[SevenNet-l3i5 (machine-learned potential)] MoCo4Pt in F-43m, cubic, neutral Mo-on-Pt antisite defect (Mo(Pt)), pure-element reservoirs, 24-atom supercell: ΔEf = -0.38 eV
[r²SCAN] YSc2ZrSb2 in I4mm, neutral Sb vacancy (next to 4 Sc, 4 Y and 1 Zr), 30-atom cell: DOS within ~0.4 eV of EF = 0.984 states/eV per atom
[r²SCAN] Ti2MoCo in P4/mmm, tetragonal: DOS within ~0.4 eV of EF = 0.816 states/eV per atom, spin polarization ratio near the Fermi energy = 3.11 %, max. atomic spin moment ms = 1.228 μ_B
[r²SCAN] Tl2MnSiSe4 in I-42m, tetragonal, (1 0 0) face, 11.9 Å thick film (remark: not the ground state): electron affinity (EA) = 4.96 eV
[vdW-DF2] RuO2 (ruthenium dioxide) in P42/mnm, tetragonal: DOS within ~0.4 eV of EF = 0.675 states/eV per atom
[r2SCAN+rVV10] Ca5MnSe6 in C2/m, neutral Mn interstitial, 36-atom cell (remark: doubtful: the moment doesn't fit the electron count, so bands are partly filled on this k-mesh): total spin moment ms of the cell = 18.21 μ_B, max. atomic spin moment ms = 4.583 μ_B
[LDA] mullite-type Bi2Al4O9, Ge atom occupying an O lattice site (Ge(O)) (site 3 of 4), on 1 of 18 sublattice sites: calculated largest gap near EF = 1.269 eV, calculated energy of the lowest unoccupied state relative to the highest occupied state = 0.000 eV
[LDA] ScIrAu2 in P4/mmm, tetragonal: DOS within ~0.4 eV of EF = 0.192 states/eV per atom
[r²SCAN] Pt4Pd3 in Immm, (010) surface, 3.9 Å film: surface energy γ = 1.91 J/m²
[r²SCAN] ScFe4P2 in P42/mnm, tetragonal, (0 0 1) face, 8.8 Å thick film (remark: doubtful): work function φ = 4.12 eV
[r2SCAN+rVV10] Ra2IrNiO6 in Fm-3m, cubic, neutral vacancy on the O sublattice (V(O)), pure-element reservoirs, 30-atom supercell (remark: doubtful: it includes the strain energy of another functional's geometry): ΔEf = 3.21 eV
[AM05] Hf2Ti2CN3 in P4/mmm, tetragonal, neutral Hf-on-Ti antisite defect (Hf(Ti)), pure-element reservoirs, 32-atom supercell (remark: doubtful: it includes the strain energy of another functional's geometry): ΔEf = -0.19 eV
[LDA] Y3PdAl3Si2 in P-62m, hexagonal, (10-10) face, 11.8 Å thick film (remark: doubtful: it includes the strain energy of another functional's geometry): surface energy γ = 1.54 J/m²
[r2SCAN+D3(BJ)-ATM] MgIn8 in I4/mmm, tetragonal, Cu atom occupying a Mg lattice site (Cu(Mg)), on 1 of 4 sublattice sites (remark: doubtful): substitution energy E_sub = 0.98 eV
[GGA-PBEsol] Au2AgZn in P4/mmm, neutral Au-on-Zn antisite, 32-atom cell, from the pure elements: ΔEf = 0.65 eV
[r2SCAN+SOC] BaLa4 in I4/mmm, tetragonal, neutral vacancy on the La sublattice (V(La)) (next to 4 Ba and 8 La), calculated in a cell of 25 atoms: DOS within ~0.4 eV of EF = 1.548 states/eV per atom